DFT results

Hf6Zr2C [P-3m1] was studied in DFT-r2SCAN, where its mean atomic volume equals 20.9 Å³ per atom.

W4Sb2Se11 [P3] was studied in optB86b-vdW, where its mean atomic volume equals 25.3 Å³ per atom.

Within r2SCAN+rVV10, Zn5B12Sb11 [P1] (ISPIN = 1) is found to have a mean atomic volume of 18.2 Å³ per atom.

Mn3Se2S [Cmcm] was studied in r2SCAN+rVV10, where its mean atomic volume equals 18.5 Å³ per atom.

MgYLaO4 [Pnma] was studied in r2SCAN+rVV10, where its mean atomic volume equals 15.4 Å³ per atom.

Within DFT-r2SCAN, La3O4 [P-31m] is found to have a mean atomic volume of 18.1 Å³ per atom.

Within DFT-HSE06, Ti2GeO6 [P4_2/mnm] is found to have a mean atomic volume of 10.0 Å³ per atom.

TiSc4MgCs6S12 [P2/m] was studied in DFT-HSE06, where its mean atomic volume equals 25.5 Å³ per atom.